Calculated properties

transition-state theory on r2SCAN+rVV10 with PBEsol's prefactor predicts that a single Cu adatom on Ge-substituted Ru(0001) (Ge in 1/4 of the top layer) (remark: not checked against measurements; the slab's magnetism may be an artefact; the added element's arrangement is assumed) has a jump rate per path along the easiest diffusion direction at 25 °C of 8.6e+06 s⁻¹, a jump rate per path along the easiest diffusion direction at 100 °C of 9.9e+07 s⁻¹, a jump rate per path along the easiest diffusion direction at 250 °C of 1.6e+09 s⁻¹ and a jump rate per path along the easiest diffusion direction at 400 °C of 7.6e+09 s⁻¹.
transition-state theory on r2SCAN+rVV10 predicts that Al/Cu(111) (single adatom, 1.5% biaxial tensile strain) (remark: not checked against measurements; only a scale, as the barrier is under 3 kT) has a jump rate per path along the easiest diffusion direction at 25 °C of 4.2e+11 s⁻¹, a jump rate per path along the easiest diffusion direction at 100 °C of 6.1e+11 s⁻¹, a jump rate per path along the easiest diffusion direction at 250 °C of 9.2e+11 s⁻¹ and a jump rate per path along the easiest diffusion direction at 400 °C of 1.2e+12 s⁻¹.
transition-state theory on RPBE with r2SCAN+rVV10's prefactor predicts that an isolated Rh adatom on W(110) with a 0.5 ML (2×1) overlayer of O occupying threefold hollow sites (remark: the same calculation in r2SCAN+rVV10 missed its lab check on barriers; the adatom is metastable, as it's lower once it enters or rearranges the surface) has a jump rate per path along the easiest diffusion direction at 25 °C of 0.0015 s⁻¹, a jump rate per path along the easiest diffusion direction at 100 °C of 1.7 s⁻¹, a jump rate per path along the easiest diffusion direction at 250 °C of 5400 s⁻¹ and a jump rate per path along the easiest diffusion direction at 400 °C of 460000 s⁻¹.
transition-state theory on rev-vdW-DF2 gives an isolated Cl adatom on clean β-Mo2N(001) (remark: the same calculation in r2SCAN+rVV10 missed its lab check on barriers) a jump rate per path along the easiest diffusion direction at 25 °C of 2.1e+08 s⁻¹, a jump rate per path along the easiest diffusion direction at 100 °C of 1.3e+09 s⁻¹, a jump rate per path along the easiest diffusion direction at 250 °C of 1e+10 s⁻¹ and a jump rate per path along the easiest diffusion direction at 400 °C of 3.3e+10 s⁻¹.
transition-state theory on RPBE with r2SCAN+rVV10's prefactor predicts that a single Mn adatom on Ta(110) (remark: the same calculation in r2SCAN+rVV10 missed its lab check on barriers) has a jump rate per path along the easiest diffusion direction at 25 °C of 6.2e+06 s⁻¹, a jump rate per path along the easiest diffusion direction at 100 °C of 8.3e+07 s⁻¹, a jump rate per path along the easiest diffusion direction at 250 °C of 1.6e+09 s⁻¹ and a jump rate per path along the easiest diffusion direction at 400 °C of 8.4e+09 s⁻¹.
transition-state theory on r2SCAN+rVV10 gives a single Ru adatom on Mg-substituted Mo(110) (Mg in 1/4 of the top layer) (remark: not checked against measurements; the added element's arrangement is assumed) a jump rate per path along the easiest diffusion direction at 25 °C of 1.1e-17 s⁻¹, a jump rate per path along the easiest diffusion direction at 100 °C of 8.5e-12 s⁻¹, a jump rate per path along the easiest diffusion direction at 250 °C of 4.5e-05 s⁻¹ and a jump rate per path along the easiest diffusion direction at 400 °C of 0.24 s⁻¹.
transition-state theory on HSE06//r2SCAN+rVV10 with r2SCAN+rVV10's prefactor predicts that an isolated Ru adatom on single-layer WSe2 (remark: the same calculation in r2SCAN+rVV10 missed its lab check on barriers) has a jump rate per path along the easiest diffusion direction at 25 °C of 5.3 s⁻¹, a jump rate per path along the easiest diffusion direction at 100 °C of 1700 s⁻¹, a jump rate per path along the easiest diffusion direction at 250 °C of 1.2e+06 s⁻¹ and a jump rate per path along the easiest diffusion direction at 400 °C of 4.6e+07 s⁻¹.
transition-state theory on RPBE predicts that a single Cu adatom on Ga-substituted Co(0001) (Ga in 1/4 of the top layer) (remark: not checked against measurements; the added element's arrangement is assumed) has a jump rate per path along the easiest diffusion direction at 25 °C of 3.9e+06 s⁻¹, a jump rate per path along the easiest diffusion direction at 100 °C of 5.3e+07 s⁻¹, a jump rate per path along the easiest diffusion direction at 250 °C of 1e+09 s⁻¹ and a jump rate per path along the easiest diffusion direction at 400 °C of 5.3e+09 s⁻¹.
transition-state theory on r2SCAN+rVV10 predicts that Sn on graphene (one adsorbed atom) (remark: this method missed its lab check on barriers; only a scale, as the barrier is under 3 kT) has a jump rate per path along the easiest diffusion direction at 25 °C of 2.4e+11 s⁻¹, a jump rate per path along the easiest diffusion direction at 100 °C of 2.7e+11 s⁻¹, a jump rate per path along the easiest diffusion direction at 250 °C of 3e+11 s⁻¹ and a jump rate per path along the easiest diffusion direction at 400 °C of 3.2e+11 s⁻¹.
transition-state theory on RPBE with r2SCAN+rVV10's prefactor predicts that Ru/Ir(111) (single adatom, 3% biaxial tensile strain) (remark: not checked against measurements; functionals disagree on its spin) has a jump rate per path along the easiest diffusion direction at 25 °C of 5200 s⁻¹, a jump rate per path along the easiest diffusion direction at 100 °C of 310000 s⁻¹, a jump rate per path along the easiest diffusion direction at 250 °C of 3.3e+07 s⁻¹ and a jump rate per path along the easiest diffusion direction at 400 °C of 4.3e+08 s⁻¹.
transition-state theory on r2SCAN+rVV10 with PBEsol's prefactor predicts that a single Cu adatom on Rh(111) (remark: this method missed its lab check on barriers; the slab's magnetism may be an artefact) has a jump rate per path along the easiest diffusion direction at 25 °C of 1.9e+10 s⁻¹ and a jump rate per path along the easiest diffusion direction at 100 °C of 4.8e+10 s⁻¹.
transition-state theory on r2SCAN+rVV10 predicts that a single Sb adatom on bare TiN(100) (remark: this method missed its lab check on barriers; the program warned about an electronic state) has a jump rate per path along the easiest diffusion direction at 25 °C of 0.039 s⁻¹, a jump rate per path along the easiest diffusion direction at 100 °C of 24 s⁻¹, a jump rate per path along the easiest diffusion direction at 250 °C of 34000 s⁻¹ and a jump rate per path along the easiest diffusion direction at 400 °C of 2e+06 s⁻¹.